{"compound": "rhombohedral Ga4AlP5", "space_group": "R3m", "system": "(11-20)-oriented surface, 5.8 Å film", "method": "PET-OMAD-S (machine-learned potential)", "surface energy [J/m2]": 0.95}
{"compound": "orthorhombic Pb4SnSeTe4", "space_group": "Imm2", "system": "(100)-oriented surface, 4.6 Å film", "method": "CHGNet 0.3.0 (machine-learned potential)", "surface energy [J/m2]": 0.13}
{"compound": "Pb3Ge2Si", "space_group": "P3m1", "system": "(11-20) surface, 9.0 Å film", "method": "DFT (PBE)", "surface energy [J/m2]": 0.52}
{"compound": "L21 TaRu2Al", "system": "(110)-oriented surface, 6.5 Å film", "method": "PET-OMat-S (machine-learned potential)", "surface energy [J/m2]": 2.63}
{"compound": "rhombohedral HgSnCO", "space_group": "R3m", "system": "(11-20)-oriented surface, 14.5 Å film", "method": "DFT (PBE)", "surface energy [J/m2]": 0.94}
{"compound": "Ru", "system": "(10-10)-oriented surface, 14.1 Å film", "method": "DFT-LDA", "remark": "doubtful: it includes the strain energy of another functional's geometry", "surface energy [J/m2]": 3.57}
{"compound": "tetragonal RuPd2NiGe2", "space_group": "P-4m2", "system": "(001)-oriented surface, 19.5 Å film", "method": "r2SCAN meta-GGA", "remark": "doubtful: it includes the strain energy of another functional's geometry", "surface energy [J/m2]": 1.32}
{"compound": "β-Sn", "space_group": "I41/amd", "system": "(100)-oriented surface, 8.9 Å film", "method": "DFT (PBE)", "surface energy [J/m2]": 0.40, "experiment": "Sn (I41/amd): mean surface energy 0.68 J/m² (solid at melting point)"}